At the DFT (r2SCAN) level, monoclinic praseodymium orthovanadate (P2₁/c) shows an elastic constant (C46) of -12.0 GPa.